Computed values

| crystal | case | theory | remark | stable charge q between the valence and conduction band edges of a-In2O3 [e] |
|---|---|---|---|---|
| interstitial-type H defect near the boundary of non-crystalline HfO2 on non-crystalline In2O3 | on the a-In2O3 side, 0.9 Å from interface 1, bonds: 1 O at charge +1, 1 In at charge -1 | TASK | one site in one model; shallow levels aren't counted | 1 |